With HSE06, we obtain for Rh on Li's site in ferroelectric LiTaO3 (R3c) a nearest-neighbor Rh-O distance (charge state +5) of 1.88 Å, a Δr(Rh) from the lattice site, q = +5 of 0.28 Å, a nearest-neighbor Rh-O distance (charge state +4) of 1.86 Å, a Δr(Rh) from the lattice site, q = +4 of 0.28 Å, a nearest-neighbor Rh-O distance (charge state +3) of 1.94 Å and a Δr(Rh) from the lattice site, q = +3 of 0.28 Å.

With r²SCAN molecular dynamics, we obtain for the recoil ejection of AlF from the surface of α-Al₂O₃(0001), initially bare, with O replaced by 2 F at 10.2 per nm² (E_kick = 19.17 eV away from the surface along its normal, on AlF as a whole incl. bridging ligands, single run, 1 Al-O, 3 Al-F and 1 F-Al anchoring bonds, Al 2.74 Å below the topmost atom, 1.37 nm² cell, 0 K, fragment tracked as kicked atoms with attached ligands, dissociated ones removed) a peak force opposing the fragment's departure of 7.04 eV/Å and a Δz of the departing fragment at the maximum restoring force of 2.50 Å.

Calculations on the reaction Ru(chd)(CO)3* → Ru(CO)3* + chd* on Al-terminated RuAl(100) precovered with 14.9 Al per nm² (1.61 nm² cell, chd: 1,3-cyclohexadiene) with harmonic transition-state theory on optB88-vdW//rev-vdW-DF2 (remark: the same calculation in rev-vdW-DF2 missed its lab check on clean surfaces' barriers; the surface itself rearranges; the layer is metastable; DFT didn't follow the whole path; may be too fast, as any rise to the separated fragments isn't counted) yield a log10 k_f(200 °C) in s⁻¹ of 8.6, a log10 k_f(300 °C) in s⁻¹ of 9.2 and a log10 k_f(400 °C) in s⁻¹ of 9.5.

With HSE06, we obtain for interstitial Co in zinc-blende SiGe (F-43m) (an ordered alloy, charge 0, spin 3/2, about Td symmetry, nucleus: Si with 4 Ge at 2.40 Å, 4.61 Å from the atom with the most spin, mean of 12 alike) (remark: the isotropic part lacks core polarization) an A_iso(²⁹Si) of -3.15 MHz and an anisotropic ²⁹Si hyperfine constant b (A∥ = a + 2b) of -0.50 MHz.